Simulation summary

- cubic Ag (space group Fm3̄m), biaxially strained by +0.75% in the (001) plane: DFT (LDA) resistivity times mean free path, ρλ (in the basal plane) 8.211 10⁻¹⁶ Ω m², resistivity times mean free path, ρλ (along c) 8.226 10⁻¹⁶ Ω m², energy relative to the unstrained cell 0.256 meV/atom, mean in-plane stress, positive in tension 0.424 GPa
- D022 Al₃Ti, at p = 3 GPa: DFT-PBEsol resistivity times mean free path, ρλ (in the basal plane) 13.90 10⁻¹⁶ Ω m², resistivity times mean free path, ρλ (along c) 14.84 10⁻¹⁶ Ω m²
- tetragonal AlTa₂Ti (space group P4/mmm): DFT-PBEsol resistivity times mean free path, ρλ (in the basal plane) 8.926 10⁻¹⁶ Ω m², resistivity times mean free path, ρλ (along c) 7.282 10⁻¹⁶ Ω m²
- hexagonal AlCu (space group P6̄m2): DFT (LDA) resistivity times mean free path, ρλ (in the basal plane) 12.54 10⁻¹⁶ Ω m², resistivity times mean free path, ρλ (along c) 12.22 10⁻¹⁶ Ω m²
- L10 AuCu (space group P4/mmm), biaxially strained by +1% in the (001) plane: DFT-r2SCAN resistivity times mean free path, ρλ (in the basal plane) 7.399 10⁻¹⁶ Ω m², resistivity times mean free path, ρλ (along c) 8.794 10⁻¹⁶ Ω m²
- alpha-Pt₂Si, at p = 2 GPa: DFT-PBEsol resistivity times mean free path, ρλ (in the basal plane) 17.42 10⁻¹⁶ Ω m², resistivity times mean free path, ρλ (along c) 6.203 10⁻¹⁶ Ω m²
- hexagonal PtSn: DFT-r2SCAN resistivity times mean free path, ρλ (in the basal plane) 8.575 10⁻¹⁶ Ω m², resistivity times mean free path, ρλ (along c) 16.09 10⁻¹⁶ Ω m²
- alpha-Zr (space group P6₃/mmc): DFT-PBE resistivity times mean free path, ρλ (in the basal plane) 16.34 10⁻¹⁶ Ω m², resistivity times mean free path, ρλ (along c) 10.53 10⁻¹⁶ Ω m²
- CdI2-type PdTe₂, biaxially strained by -0.8% in the (0001) plane: DFT-PBEsol resistivity times mean free path, ρλ (in the basal plane) 12.57 10⁻¹⁶ Ω m², resistivity times mean free path, ρλ (along c) 13.14 10⁻¹⁶ Ω m², energy relative to the unstrained cell 1.228 meV/atom, mean in-plane stress, positive in tension -1.014 GPa
- hcp Zn (space group P63/mmc): DFT-r2SCAN resistivity times mean free path, ρλ (in the basal plane) 11.84 10⁻¹⁶ Ω m², resistivity times mean free path, ρλ (along c) 6.982 10⁻¹⁶ Ω m²
- hexagonal NiSe (space group P63/mmc): DFT-PBEsol resistivity times mean free path, ρλ (in the basal plane) 10.78 10⁻¹⁶ Ω m², resistivity times mean free path, ρλ (along c) 5.848 10⁻¹⁶ Ω m²
- Pd (space group Fm-3m), +2.25% biaxial strain in the (001) plane, other dimensions held: DFT (LDA) resistivity times mean free path, ρλ (in the basal plane) 4.131 10⁻¹⁶ Ω m², resistivity times mean free path, ρλ (along c) 4.174 10⁻¹⁶ Ω m²
- trigonal CNNbTi (space group P3m1), fixed NbMoCN cell: DFT-r2SCAN resistivity times mean free path, ρλ (in the basal plane) 9.149 10⁻¹⁶ Ω m², resistivity times mean free path, ρλ (along c) 17.32 10⁻¹⁶ Ω m²
- hexagonal B₂Mg: DFT-PBEsol resistivity times mean free path, ρλ (in the basal plane) 8.372 10⁻¹⁶ Ω m², resistivity times mean free path, ρλ (along c) 10.46 10⁻¹⁶ Ω m²
- hexagonal C₃TaW₂ (space group P6̄m2): DFT-r2SCAN resistivity times mean free path, ρλ (in the basal plane) 10.62 10⁻¹⁶ Ω m², resistivity times mean free path, ρλ (along c) 44.59 10⁻¹⁶ Ω m², Poisson's ratio (Hill average) 0.232, longitudinal speed of sound in a polycrystal 6.742 km/s, transverse speed of sound in a polycrystal 3.984 km/s, elastic Debye temperature 595.6 K
- rhombohedral C₂HfMoV (space group R3m): DFT-PBEsol resistivity times mean free path, ρλ (in the basal plane) 16.40 10⁻¹⁶ Ω m², resistivity times mean free path, ρλ (along c) 17.98 10⁻¹⁶ Ω m², Poisson's ratio (Hill average) 0.254, longitudinal speed of sound in a polycrystal 6.597 km/s, transverse speed of sound in a polycrystal 3.791 km/s, elastic Debye temperature 550.5 K